Calculated properties

We ran r²SCAN+rVV10 on the reaction Hf(NMe2)4 → C8H23HfN4* + H* (by C-H scission; Hf(NMe2)4 = tetrakis(dimethylamido)hafnium) at a full inhibitor layer of benzenethiol (bound by PhSH → C6H5S* + ½ H2; 5.4 per nm²), less one molecule per cell, on clean Cu(111) (A = 1.48 nm² per cell) (remark: a surface atom is drawn up, over an unknown barrier; an unconfirmed saddle; the inhibitors move aside, over an unknown barrier) and found that its r‡(C–H) for the reacting atoms is 1.69 Å, its r‡(H–Cu) for the reacting atoms is 1.49 Å and its r‡(C–Cu) for the reacting atoms is 2.22 Å.
We ran HISS on interstitial Mn in diamond cubic Si (Fd-3m) (net spin 4 μB at charge +1 and 3 μB at charge 0) and found that its mass-weighted atomic displacement between the relaxed +1 and 0 charge states is 0.99 amu^½ Å and its largest single-atom relaxation between charge states +1 and 0 is 0.07 Å.
When interstitial Mo in Ta3N5 (Cmcm) is calculated with HSE06 (remark: a lower state may be missing; a further charge may be stable; this method missed its lab check), the most positive stable charge is 6 e and the lowest stable net charge is 0.00 e.
When a Ga atom (bonded to 4 O; 3.23 Å from the defect) at interstitial H (charge -1; as H on metal; nearest metals In at 1.8 Å, Zn at 2.0 Å, Ga at 2.9 Å, Ga at 3.0 Å and Ga at 3.2 Å) in InGaZnO4 in the amorphous state is calculated with HSE06 on r²SCAN geometries (remark: such values missed their lab check; a learned potential made the glass; usually not the lowest form at this charge; includes a lasting rearrangement of the glass), the NQCC C_Q for Ga-71 is 15.1 MHz.